First-principles data

Within r2SCAN+D3(BJ)-ATM, aluminum at the mercury position (Al_Hg) in tetragonal HgCd2MgTe4 (I-42m, #121) (site fraction 1/4) (remark: doubtful) is found to have an energy of substitution of 0.3 eV.